DFT results

- La2Rh2Bi in P4/mbm: DFT-PBEsol (remark: doubtful) electronic density of states near the Fermi level (within about 0.2 eV) 0.712 states/eV per atom
- RhAuGa$_3$(110) slab in C2/m, 8.7 Å thick layer: DFT-PBEsol electronic density of states near the Fermi level (within about 0.2 eV) 0.361 states/eV per atom
- Zr4BTe4 in C2/m, (010) surface, 5.6 Å film: DFT-r2SCAN electronic density of states near the Fermi level (within about 0.2 eV) 0.361 states/eV per atom
- IrZn$_8$(100) slab in I4/mmm, 8.1 Å thick layer: HISS electronic density of states near the Fermi level (within about 0.2 eV) 0.254 states/eV per atom
- LuPtSn(10-10) slab in P-62m, 19.1 Å thick layer: DFT-PBEsol electronic density of states near the Fermi level (within about 0.2 eV) 0.449 states/eV per atom
- Fe3SnGe in R-3m, (10-11) surface, 4.2 Å film: DFT-r2SCAN electronic density of states near the Fermi level (within about 0.2 eV) 0.544 states/eV per atom, spin polarization near E$_F$ -28.86 %, maximum spin magnetic moment on a single atom 2.996 μ_B
- MnFe$_2$Ni$_3$(101) slab in P4/mmm, 4.8 Å thick layer: DFT (LDA) electronic density of states near the Fermi level (within about 0.2 eV) 1.097 states/eV per atom, spin polarization near E$_F$ -41.97 %, maximum spin magnetic moment on a single atom 3.302 μ_B
- Rh3Cu in R-3m, (11-20) surface, 4.0 Å film: DFT-PBEsol electronic density of states near the Fermi level (within about 0.2 eV) 1.935 states/eV per atom
- AgCu$_4$(101) slab in P4/nmm, 10.7 Å thick layer: WC electronic density of states near the Fermi level (within about 0.2 eV) 0.310 states/eV per atom
- PaO2 in Fm-3m, (110) surface, 5.7 Å film: DFT-PBEsol electronic density of states near the Fermi level (within about 0.2 eV) 1.516 states/eV per atom
- Rh3Sn in Pm-3m, (111) surface, 9.0 Å film: DFT-HSE06 electronic density of states near the Fermi level (within about 0.2 eV) 0.483 states/eV per atom
- LiMgPdSn in F-43m, (110) surface, 4.5 Å film: DFT-r2SCAN electronic density of states near the Fermi level (within about 0.2 eV) 0.426 states/eV per atom
- TaNbMoMn(110) slab in P4mm, 8.8 Å thick layer: DFT-PBEsol electronic density of states near the Fermi level (within about 0.2 eV) 0.939 states/eV per atom
- Ag$_2$In, thin film exposing the (001) face, approximately 12 Å in thickness, {0001}-oriented in the parent hexagonal frame, gallium in place of the outermost indium: DFT-HSE06 electronic density of states near the Fermi level (within about 0.2 eV) 0.219 states/eV per atom
- RhPt$_2$Ga$_2$ in P-3m1: DFT-HSE06 electronic density of states near the Fermi level (within about 0.2 eV) 0.162 states/eV per atom
- HoIn$_3$(111) slab in Pm-3m, 5.3 Å thick layer: LDA (VWN) electronic density of states near the Fermi level (within about 0.2 eV) 4.758 states/eV per atom, spin polarization near E$_F$ -88.04 %, maximum spin magnetic moment on a single atom 3.473 μ_B